DFT results

We ran r2SCAN+U+rVV10 on Sr<sub>3</sub>Cu<sub>2</sub>O<sub>4</sub>I<sub>2</sub> (No. 139) and found that its magnetization M is 0.00 μB/atom.
We ran DFT (r2SCAN) on BaMnSi<sub>2</sub>S<sub>6</sub> (No. 15) and found that its modulus of rigidity (G) is 26.8 GPa, its E-modulus is 68.2 GPa, its Poisson's ratio ν is 0.27, its ρ<sub>calc</sub> is 3.23 g/cm³, its bulk modulus under hydrostatic loading is 49.7 GPa and its universal elastic anisotropy index is 0.07.
We ran DFT (r2SCAN) on AgBSe2 (Pna21) and found that its ΔE(VB1–VB2) is 0.13 eV.
We ran DFT (r2SCAN) on Sr<sub>2</sub>Au<sub>6</sub>ZnGe (No. 12) and found that its calculated VBM–CBM gap is 0.00 eV.
We ran DFT (r2SCAN) on CsMnH<sub>3</sub> (No. 194) and found that its largest sphere-integrated spin magnetisation is 3.56 μ_B and its altermagnetic stabilisation energy, min E<sub>other</sub> − min E<sub>AM</sub> is -1.7 meV per magnetic atom.
When Na<sub>2</sub>Sb<sub>4</sub>O<sub>7</sub> (No. 15) is calculated with DFT (r2SCAN), the ΔE(VB1–VB2) is 0.02 eV.
We ran r2SCAN+rVV10 on Li<sub>2</sub>TlBiBr<sub>6</sub> (No. 148) and found that its B/G is 2.05, its longitudinal wave velocity is 2.39 km/s, its v<sub>t</sub> is 1.30 km/s, its mean sound velocity v<sub>m</sub> is 1.45 km/s, its Debye temperature (Θ<sub>D</sub>) is 135 K and its amorphous limit of the lattice thermal conductivity is 0.27 W m⁻¹ K⁻¹.
We ran r2SCAN+rVV10 on Cs<sub>6</sub>Au<sub>3</sub>H<sub>2</sub>Cl (No. 12) and found that its enthalpy of formation is -0.58 eV/atom.
When 9R-barium ruthenium trioxide (No. 166) is calculated with r2SCAN shifted to the HSE06 gap, the refractive index n (λ → ∞) is 3.22, the ion-clamped dielectric constant is 10.4, the n(589 nm) is 2.63, the birefringence Δn at long wavelengths is 1.420, the optical anisotropy Δn (589 nm) is 1.624 and the threshold energy for direct absorption of 1 per micrometer is 1.54 eV.
When calcium hexafluoroplatinate(IV) (No. 12) is calculated with DFT (r2SCAN), the first-neighbor distance r(Pt–F) is 1.94 angstrom and the first-neighbor distance r(Ca–F) is 2.24 angstrom.
When Zr<sub>3</sub>Be<sub>2</sub>B<sub>4</sub> (No. 12) is calculated with DFT (r2SCAN), the mean Bader basin volume V<sub>Bader</sub> of Zr is 12.7 Å^3, the mean Bader basin volume V<sub>Bader</sub> of Be is 3.3 Å^3 and the mean Bader basin volume V<sub>Bader</sub> of B is 14.0 Å^3.
When BiTi2Se6 (C2/m) is calculated with r2SCAN+rVV10, the Bader partial charge averaged over Bi sites is 1.11 e, the Bader partial charge averaged over Ti sites is 1.72 e and the Bader partial charge averaged over Se sites is -0.76 e.
We ran DFT (r2SCAN) on BaTiSi<sub>2</sub>O<sub>7</sub> (No. 5) and found that its first-neighbor distance r(Si–O) is 1.60 angstrom, its first-neighbor distance r(Ti–O) is 1.89 angstrom and its first-neighbor distance r(Ba–O) is 2.50 angstrom.
When C<sub>10</sub>H<sub>8</sub>CaF<sub>4</sub>O<sub>6</sub> (No. 15) is calculated with r2SCAN+rVV10, the H 1s PDOS per atom integrated over occupied states is 0.7, the DOS-weighted average of E − E<sub>VBM</sub> over occupied H 1s states is -5.71 eV, the C 2p PDOS per atom integrated over occupied states is 2.4, the DOS-weighted average of E − E<sub>VBM</sub> over occupied C 2p states is -5.32 eV, the O 2p PDOS per atom integrated over occupied states is 4.8 and the DOS-weighted average of E − E<sub>VBM</sub> over occupied O 2p states is -3.06 eV.
When Ba<sub>5</sub>PN<sub>5</sub> (No. 12) is calculated with DFT (r2SCAN), the ρ<sub>calc</sub> is 4.96 g/cm³.
When Rb<sub>3</sub>Dy<sub>3</sub>TeS<sub>8</sub> (No. 166) is calculated with r2SCAN+rVV10, the electron band mass is 0.52 mₑ.
We ran DFT (r2SCAN) on Sr<sub>8</sub>CrRh<sub>3</sub>O<sub>16</sub> (No. 121) and found that its main component V<sub>zz</sub> of the EFG tensor at Cr is -1.17 ×10²¹ V/m², its EFG asymmetry parameter η at the Cr site is 0.00, its size of the Cr NMR quadrupolar coupling C<sub>Q</sub> is 4.23 MHz and its highest Cr NQR frequency is 2.12 MHz.
When Sc6RuPt5 (Cmmm) is calculated with DFT (r2SCAN), the ε<sub>2</sub>^inter(0.5 eV) is 60, the ε<sub>2</sub>^inter(0.75 eV) is 25, the ε<sub>2</sub>^inter(1 eV) is 14, the ε<sub>2</sub>^inter(1.25 eV) is 9.4, the ε<sub>2</sub>^inter(1.5 eV) is 8.5 and the ε<sub>2</sub>^inter(2 eV) is 8.3.
When Sc<sub>2</sub>TiTe<sub>4</sub> (No. 12) is calculated with r2SCAN+rVV10, the elastic modulus c<sub>44</sub> is 26.0 GPa, the elastic modulus c<sub>55</sub> is 25.7 GPa, the elastic modulus c<sub>66</sub> is 42.2 GPa, the elastic modulus c<sub>15</sub> is -4.4 GPa, the elastic modulus c<sub>25</sub> is 1.1 GPa and the elastic modulus c<sub>35</sub> is 5.1 GPa.
We ran hybrid DFT (HSE06) on barium dioxide (No. 14) and found that its calculated VBM–CBM gap is 4.41 eV.
When RbK2GaAs2 (Ibam) is calculated with r2SCAN+rVV10 shifted to the HSE06 gap, the refractive index n<sub>a</sub> at 589 nm is 3.22, the RI at 589 nm (along b) is 3.60 and the RI at 589 nm (along c) is 3.24.
We ran DFT (r2SCAN) on ordered Sr<sub>0.5</sub>Ca<sub>0.5</sub>N (No. 12) and found that its mean Bader basin volume V<sub>Bader</sub> of Sr is 20.2 Å^3, its mean Bader basin volume V<sub>Bader</sub> of Ca is 16.3 Å^3 and its mean Bader basin volume V<sub>Bader</sub> of N is 21.5 Å^3.
We ran DFT (r2SCAN) on Zr<sub>8</sub>C<sub>3</sub>As<sub>2</sub>N<sub>3</sub> (No. 164) and found that its ratio of absorption cross-section to particle volume for a small sphere suspended in water at wavelengths of 400 to 700 nm is 22 μm²/μm³ and its ratio of absorption cross-section to particle volume for a small sphere suspended in water at wavelengths of 700 to 1350 nm is 4.9 μm²/μm³.
When BaMg<sub>2</sub>Si<sub>2</sub>O<sub>7</sub> (No. 15) is calculated with r2SCAN shifted to the HSE06 gap, the refractive index n (λ → ∞) is 1.63, the ion-clamped dielectric constant is 2.67, the n(589 nm) is 1.65, the birefringence Δn at long wavelengths is 0.014, the optical anisotropy Δn (589 nm) is 0.014 and the Abbe no. is 68.
When Zr<sub>2</sub>Cu<sub>2</sub>Au (No. 127) is calculated with DFT (r2SCAN), the size of the Cu NMR quadrupolar coupling C<sub>Q</sub> is 12.3 MHz and the highest Cu NQR frequency is 6.48 MHz.
We ran DFT (r2SCAN) on Ti<sub>10</sub>FeSb<sub>5</sub> (No. 97) and found that its Ti 3d partial density of states at the Fermi level per eV per Ti atom is 0.99, its Fe 3d partial density of states at the Fermi level per eV per Fe atom is 0.81, its Sb 5s partial density of states at the Fermi level per eV per Sb atom is 0.007 and its Sb 5p partial density of states at the Fermi level per eV per Sb atom is 0.064.
When BiCdO<sub>3</sub> (No. 146) is calculated with r2SCAN shifted to the HSE06 gap, the real part of the refractive index at 589 nm with the electric field perpendicular to c is 2.87 and the RI at 589 nm (along c) is 2.53.
We ran r2SCAN+U on CeEuAl<sub>3</sub>O<sub>7</sub> (No. 35) and found that its VBM offset between the two spin channels is 4.67 eV and its opposite-spin conduction band edge above the CBM is 0.28 eV.
When Pd<sub>2</sub>PtZn<sub>2</sub> (No. 65) is calculated with DFT (r2SCAN), the ratio of absorption cross-section to particle volume for a small sphere suspended in water at wavelengths of 400 to 700 nm is 21 μm²/μm³ and the ratio of absorption cross-section to particle volume for a small sphere suspended in water at wavelengths of 700 to 1350 nm is 5.9 μm²/μm³.
We ran DFT (r2SCAN) on SrBiO(AsO<sub>4</sub>) (No. 2) and found that its size of the Bi NMR quadrupolar coupling C<sub>Q</sub> is 801 MHz, its highest Bi NQR frequency is 132 MHz, its main component V<sub>zz</sub> of the EFG tensor at As is 4.35 ×10²¹ V/m², its EFG asymmetry parameter η at the As site is 0.80, its size of the As NMR quadrupolar coupling C<sub>Q</sub> is 32.7 MHz and its highest As NQR frequency is 18.0 MHz.
When TiCo4Ga3 (I4/mmm) is calculated with DFT (r2SCAN), the Ga 4p PDOS per atom integrated over occupied states is 2.5 and the gallium 4p band centre (filled states only, Fermi level at zero) is -4.28 eV.
We ran DFT (r2SCAN) on BaNiAs (No. 198) and found that its first-neighbor distance r(Ni–As) is 2.34 angstrom and its first-neighbor distance r(Ba–Ni) is 3.07 angstrom.